{"compound": "VPd3", "space_group": "P63/mmc", "system": "(0001) surface, 8.8 Å film", "method": "r2SCAN", "magnetic moment [Bohr magnetons per atom]": 0.43}